Q: What does r²SCAN+rVV10 give for Ba4Se3 [R-3m]?
A: The heat of formation is -2.02 eV per atom.

Task: estimate the r²SCAN result for monoclinic Sc6Al4N3 [C2/m].
Answer: K0 117 GPa

Task: estimate the the study of doping limits (r²SCAN, against HSE06's band edges) result for ZrSe2 [P63/mmc].
Answer: p-type doping limit relative to the valence band maximum 0.22 eV and n-type doping limit below the conduction band minimum -0.90 eV

Task: estimate the r²SCAN result for Hf [Cm].
Answer: heat of formation 0.13 eV per atom

Q: What does r²SCAN+rVV10 give for the (210) surface of SnS2 [Fd-3m]?
A: The E_surf is 0.53 J/m².

Q: What does r²SCAN+rVV10 give for monoclinic Ca3Al2As4 [C2/c]?
A: The volumetric mass density is 3.66 g cm⁻³, the energy above the convex hull of competing phases is -23 meV atom⁻¹ and the cohesive energy Ec is 4.08 eV per atom.
When it is measured, the density is 3.71 g/cm³ (X-ray density, X-ray diffraction).

Q: What does r²SCAN give for rhombohedral AgVF6 [R-3]?
A: The net spin moment is 0.00 μB/atom.

Task: estimate the r²SCAN+rVV10 result for trigonal Mn2AlN3 [P-3m1].
Answer: K0 235 GPa

Task: estimate the r²SCAN result for rhombohedral In3Hf6N4 [R3m].
Answer: volume per atom 15.7 A^3/atom

Task: estimate the r²SCAN+rVV10 result for tetragonal BiOBr [P4/nmm].
Answer: heat of formation -1.29 eV per atom
In the lab, BiOBr (P4/nmm) shows a formation enthalpy of -297 kJ/mol.

Task: estimate the DD-r²SCANH with spin-orbit coupling result for monoclinic AgGaOS [P2_1/c].
Answer: DD-r2SCANH minimum direct gap minus fundamental gap 0.13 eV

Task: estimate the r²SCAN result for alpha-Dy2S3 (100).
Answer: E_surf 0.49 J/m²

Task: estimate the r²SCAN+rVV10 result for KBaPdTaO6 [R3m].
Answer: net spin moment 0.00 μB/atom

Q: What does r²SCAN+rVV10 give for rhombohedral Bi2ZnCl4 [R-3c]?
A: The net spin moment is 0.00 μB/atom.

Task: estimate the r²SCAN result for cubic Li2Pt3B [P4_332].
Answer: volumetric mass density 12.95 g cm⁻³, cohesive energy Ec 5.00 eV per atom and DOS at EF 0.303 per eV per atom

Q: What does r²SCAN give for Hf15Re9Ir8 [F-43m]?
A: The heat of formation is -0.72 eV per atom.